Calculated properties

PET-MAD-S 1.6 (machine-learned potential) gives NbK$_{2}$Cl$_{2}$Br$_{4}$ (space group No. 12) a mean atomic volume of 30.4 Å³ per atom. SevenNet-0 (machine-learned potential) gives Ni$_{2}$Co$_{3}$Fe (space group No. 156) a mean atomic volume of 10.4 Å³ per atom. PET-OMat-S+D3(BJ) (machine-learned potential) predicts that Bi$_{2}$SSe$_{2}$ (space group No. 8) has a mean atomic volume of 27.4 Å³ per atom. PBEsol predicts that CdZnMgS$_{2}$Se (space group No. 9) has a mean atomic volume of 23.1 Å³ per atom. MACE-MPA-0 (machine-learned potential) predicts that Al$_{4}$Co$_{5}$Ta (space group No. 123) has a mean atomic volume of 12.1 Å³ per atom. r²SCAN predicts that CoRuZrHf (space group No. 216) has a mean atomic volume of 16.7 Å³ per atom. PBEsol gives ordered GaP$_{0.4}$Sb$_{0.6}$ (space group No. 160) a mean atomic volume of 25.1 Å³ per atom. HSE06 gives Pt$_{3}$Rh (space group No. 69) a mean atomic volume of 14.7 Å³ per atom. PET-OMat-S (machine-learned potential) predicts that PbSnMnZr$_{6}$ (space group No. 174) has a mean atomic volume of 21.9 Å³ per atom. PET-OMat-S (machine-learned potential) gives Cd$_{4}$Mg$_{2}$Te$_{3}$Se$_{3}$ (space group No. 1) a mean atomic volume of 32.1 Å³ per atom. r²SCAN predicts that MgCa$_{4}$Te$_{5}$ (space group No. 71) has a mean atomic volume of 31.4 Å³ per atom. PBEsol gives TlLa$_{2}$NaSe$_{4}$ (space group No. 10) a mean atomic volume of 29.6 Å³ per atom. SevenNet-0 (machine-learned potential) gives NiIr$_{4}$Y$_{5}$ (space group No. 123) a mean atomic volume of 20.2 Å³ per atom. PBEsol predicts that ZnSnO$_{2}$ (space group No. 2) has a mean atomic volume of 14.9 Å³ per atom. PBEsol gives HfNb2TiO8 (space group Cmm2) a mean atomic volume of 11.6 Å³ per atom. PBEsol gives Sc4Co2Cu (space group R-3m) a mean atomic volume of 16.8 Å³ per atom. HSE06 gives BiLaO$_{4}$ (space group No. 15) a mean atomic volume of 14.7 Å³ per atom. HSE06 gives PbBiRu (space group No. 43) a mean atomic volume of 23.9 Å³ per atom. HSE06 gives K$_{2}$CsAsO$_{4}$ (space group No. 121) a mean atomic volume of 20.5 Å³ per atom. r2SCANh gives Cd$_{2}$AgBSe$_{4}$ (space group No. 82) a mean atomic volume of 23.8 Å³ per atom. PBEsol predicts that Hf2TiMoN2 (space group Amm2) has a mean atomic volume of 13.5 Å³ per atom. r²SCAN gives MgRb$_{2}$Cl$_{2}$Br$_{2}$ (space group No. 139) a mean atomic volume of 30.7 Å³ per atom. HSE06 gives RbAuSeS2 (space group C2/c) a mean atomic volume of 31.8 Å³ per atom. r²SCAN predicts that TiZr$_{3}$Hf$_{4}$O$_{4}$ (space group No. 8) has a mean atomic volume of 15.2 Å³ per atom.